CuPtCo5 (I4mm, tetragonal), applied [110]–[001] shear of +1.5% / DFT-PBEsol / net magnetic moment: 1.2 μB per atom
In3PtZr4 (P4/mmm, tetragonal) / DFT-PBEsol (remark: without LO-TO splitting) / highest zone-center phonon frequency: 196 cm⁻¹
Pt7W (Fm-3m, cubic) / BEEF-vdW / volume: 16 Å³ per atom
Eu2Pt6Si (C2/m) / DFT-PBEsol (remark: without LO-TO splitting) / highest zone-center phonon frequency: 403 cm⁻¹
ZnSbAs (P3m1), -3% biaxial strain in the (0001) plane / PET-OMAD-S (machine-learned potential) / volume: 21 Å³ per atom
Ga2BN3 (Imm2, orthorhombic) / DFT-HSE06 / calculated band gap: 4.1 eV
Bi2Ti3ScP2 (P3m1, trigonal) / DFT-PBEsol / volume: 19 Å³ per atom
BiSnNi (R-3m, rhombohedral) / rVV10 / lowest optical phonon at the zone centre (negative if imaginary): 41.99 cm⁻¹
Li2SrBaS2F2 (P4mm, tetragonal) / DFT-PBEsol / bulk modulus: 51 GPa
CuV4Te8 (F-43m, cubic) / DFT-PBEsol / formation energy: -0.3 eV per atom
Cu8Ru (I4/mmm, tetragonal) / DFT (LDA) / density of states within about 0.2 eV of the Fermi level: 0.677 states/eV per atom
CaZnBiSb (I4/mmm), on the lattice of SrZnBiSb / PET-OMat-S (machine-learned potential) / elastic constant C44: 6.41 GPa / Poisson's ratio (Hill average): 0.305 / longitudinal speed of sound in a polycrystal: 2.159 km/s / transverse speed of sound in a polycrystal: 1.144 km/s / elastic Debye temperature: 123.6 K